First-principles data

crystal & symmetry & theory & result \\
\hline
Nb4Ge2CN & P-3m1 & DFT-r2SCAN & mean Bader basin volume V_Bader of Nb 13.0 Å³; mean Bader basin volume V_Bader of Ge 19.9 Å³; mean Bader basin volume V_Bader of C 11.7 Å³; mean Bader basin volume V_Bader of N 10.4 Å³ \\
VMn3Ga2C2 & P3m1 & DFT-r2SCAN & mean Bader basin volume V_Bader of V 9.3 Å³; mean Bader basin volume V_Bader of Mn 9.9 Å³; mean Bader basin volume V_Bader of Ga 16.8 Å³; mean Bader basin volume V_Bader of C 9.8 Å³ \\
Nb3O24P6Si & R3, #146 & DFT-r2SCAN & mean Bader basin volume V_Bader of Nb 9.3 Å³; mean Bader basin volume V_Bader of Si 2.5 Å³; mean Bader basin volume V_Bader of P 2.7 Å³; mean Bader basin volume V_Bader of O 16.1 Å³ \\
intermetallic LaMg2Ni9 & R-3m, #166 & DFT-r2SCAN & mean Bader basin volume V_Bader of La 18.6 Å³; mean Bader basin volume V_Bader of Mg 5.8 Å³; mean Bader basin volume V_Bader of Ni 14.5 Å³ \\
tantalum iron silicide (Ta2FeSi2) & C2/m, #12 & DFT-r2SCAN & mean Bader basin volume V_Bader of Ta 14.4 Å³; mean Bader basin volume V_Bader of Fe 12.3 Å³; mean Bader basin volume V_Bader of Si 14.5 Å³ \\
LiUO2(AsO4)·4H2O & P4/n, #85 & r²SCAN+rVV10 & mean Bader basin volume V_Bader of Li 3.1 Å³; mean Bader basin volume V_Bader of U 15.1 Å³; mean Bader basin volume V_Bader of H 1.8 Å³; mean Bader basin volume V_Bader of As 7.8 Å³; mean Bader basin volume V_Bader of O 18.1 Å³ \\
thallium(I) arsenate & P63, #173 & DFT-r2SCAN & mean Bader basin volume V_Bader of Tl 33.3 Å³; mean Bader basin volume V_Bader of As 7.7 Å³; mean Bader basin volume V_Bader of O 15.4 Å³ \\
copper(II) hexafluorotitanate & C2/c, #15 & r²SCAN+U & mean Bader basin volume V_Bader of Cu 8.8 Å³; mean Bader basin volume V_Bader of Ti 6.5 Å³; mean Bader basin volume V_Bader of F 13.6 Å³ \\
potassium magnesium mercury iodide (K2MgHgI6) & P1, #1 & r²SCAN+rVV10 & mean Bader basin volume V_Bader of K 23.4 Å³; mean Bader basin volume V_Bader of Mg 7.2 Å³; mean Bader basin volume V_Bader of Hg 26.2 Å³; mean Bader basin volume V_Bader of I 55.1 Å³ \\
BrCsO3U & P21/m, #11 & r²SCAN+rVV10 & mean Bader basin volume V_Bader of Cs 35.8 Å³; mean Bader basin volume V_Bader of U 15.3 Å³; mean Bader basin volume V_Bader of O 16.2 Å³; mean Bader basin volume V_Bader of Br 38.9 Å³ \\
calcium ruthenium rhodium germanide (Ca2RuRhGe2) & P-4m2, #115 & DFT-r2SCAN & mean Bader basin volume V_Bader of Ca 14.9 Å³; mean Bader basin volume V_Bader of Ru 19.7 Å³; mean Bader basin volume V_Bader of Rh 19.6 Å³; mean Bader basin volume V_Bader of Ge 26.6 Å³ \\
sodium magnesium tungsten oxide (Na2Mg2WO6) & C2/m, #12 & DFT-r2SCAN & mean Bader basin volume V_Bader of Na 8.2 Å³; mean Bader basin volume V_Bader of Mg 4.6 Å³; mean Bader basin volume V_Bader of W 8.5 Å³; mean Bader basin volume V_Bader of O 15.7 Å³ \\
intermetallic Ti5Ru6Zn & Immm, #71 & DFT-r2SCAN & mean Bader basin volume V_Bader of Ti 9.0 Å³; mean Bader basin volume V_Bader of Ru 18.9 Å³; mean Bader basin volume V_Bader of Zn 11.6 Å³ \\
Na2OsCdH6 & P-3m1 & DFT-r2SCAN & mean Bader basin volume V_Bader of Na 10.1 Å³; mean Bader basin volume V_Bader of Os 19.4 Å³; mean Bader basin volume V_Bader of Cd 26.9 Å³; mean Bader basin volume V_Bader of H 10.2 Å³ \\
KGdSiS4 & P21 & r²SCAN+rVV10 & mean Bader basin volume V_Bader of K 21.4 Å³; mean Bader basin volume V_Bader of Gd 16.7 Å³; mean Bader basin volume V_Bader of Si 5.3 Å³; mean Bader basin volume V_Bader of S 31.8 Å³ \\
Ba4NSb & C2/c, #15 & r²SCAN+rVV10 & mean Bader basin volume V_Bader of Ba 47.7 Å³; mean Bader basin volume V_Bader of Sb 61.5 Å³; mean Bader basin volume V_Bader of N 24.3 Å³ \\
Zr4AuGaN2 & P-6m2 & DFT-r2SCAN & mean Bader basin volume V_Bader of Zr 13.8 Å³; mean Bader basin volume V_Bader of Au 26.3 Å³; mean Bader basin volume V_Bader of Ga 23.9 Å³; mean Bader basin volume V_Bader of N 12.6 Å³ \\
BaAl2H8 & R-3m & DFT-r2SCAN & mean Bader basin volume V_Bader of Ba 26.2 Å³; mean Bader basin volume V_Bader of Al 5.8 Å³; mean Bader basin volume V_Bader of H 13.2 Å³ \\
nickel & R-3m, #166 & DFT-r2SCAN & mean Bader basin volume V_Bader of Ni 10.6 Å³ \\
O6PtSbSr2 & C2/m, #12 & DFT-r2SCAN & mean Bader basin volume V_Bader of Sr 16.4 Å³; mean Bader basin volume V_Bader of Pt 18.3 Å³; mean Bader basin volume V_Bader of Sb 9.3 Å³; mean Bader basin volume V_Bader of O 13.4 Å³ \\
Ge2SiSe4 & P21/c & r²SCAN+rVV10 & mean Bader basin volume V_Bader of Ge 20.6 Å³; mean Bader basin volume V_Bader of Si 8.0 Å³; mean Bader basin volume V_Bader of Se 32.7 Å³ \\
lead magnesium indium iodide (PbMgIn2I6) & R3, #146 & r²SCAN+rVV10 & mean Bader basin volume V_Bader of Pb 26.4 Å³; mean Bader basin volume V_Bader of Mg 6.6 Å³; mean Bader basin volume V_Bader of In 34.9 Å³; mean Bader basin volume V_Bader of I 50.6 Å³ \\
Ag3TiS4 & I-42m & DFT-r2SCAN & mean Bader basin volume V_Bader of Ag 21.4 Å³; mean Bader basin volume V_Bader of Ti 10.5 Å³; mean Bader basin volume V_Bader of S 26.8 Å³ \\
intermetallic YMg2In & F-43m, #216 & DFT-r2SCAN & mean Bader basin volume V_Bader of Y 20.4 Å³; mean Bader basin volume V_Bader of Mg 14.8 Å³; mean Bader basin volume V_Bader of In 45.8 Å³ \\
C11H20AuClN2 & C2/c, #15 & r²SCAN+rVV10 & mean Bader basin volume V_Bader of N 10.3 Å³; mean Bader basin volume V_Bader of H 6.8 Å³; mean Bader basin volume V_Bader of Au 31.3 Å³; mean Bader basin volume V_Bader of C 9.1 Å³; mean Bader basin volume V_Bader of Cl 31.5 Å³ \\
intermetallic Mg2In2Sn3 & Cmmm, #65 & DFT-r2SCAN & mean Bader basin volume V_Bader of Mg 8.7 Å³; mean Bader basin volume V_Bader of In 32.7 Å³; mean Bader basin volume V_Bader of Sn 30.9 Å³ \\
scandium copper gallium germanide (Sc3CuGa3Ge2) & P-62m, #189 & DFT-r2SCAN & mean Bader basin volume V_Bader of Sc 11.7 Å³; mean Bader basin volume V_Bader of Cu 15.9 Å³; mean Bader basin volume V_Bader of Ga 18.0 Å³; mean Bader basin volume V_Bader of Ge 24.7 Å³ \\
Ba2Ag & Pnma & r²SCAN+rVV10 & mean Bader basin volume V_Bader of Ba 48.7 Å³; mean Bader basin volume V_Bader of Ag 38.3 Å³ \\
cadmium thorium molybdenum oxide (CdThMo3O12) & P63/m, #176 & DFT-r2SCAN & mean Bader basin volume V_Bader of Cd 15.3 Å³; mean Bader basin volume V_Bader of Th 16.5 Å³; mean Bader basin volume V_Bader of Mo 11.2 Å³; mean Bader basin volume V_Bader of O 16.5 Å³ \\
Cl3OPt & P2/c, #13 & r²SCAN+rVV10 & mean Bader basin volume V_Bader of Pt 14.5 Å³; mean Bader basin volume V_Bader of O 13.2 Å³; mean Bader basin volume V_Bader of Cl 27.1 Å³ \\
F8H2PbSi & C2/m, #12 & r²SCAN+rVV10 & mean Bader basin volume V_Bader of Pb 22.0 Å³; mean Bader basin volume V_Bader of Si 2.3 Å³; mean Bader basin volume V_Bader of H 0.8 Å³; mean Bader basin volume V_Bader of F 13.9 Å³ \\
cesium scandium zirconium telluride (Cs3Sc3ZrTe8) & R-3m, #166 & r²SCAN+rVV10 & mean Bader basin volume V_Bader of Cs 38.8 Å³; mean Bader basin volume V_Bader of Sc 11.9 Å³; mean Bader basin volume V_Bader of Zr 15.4 Å³; mean Bader basin volume V_Bader of Te 45.8 Å³ \\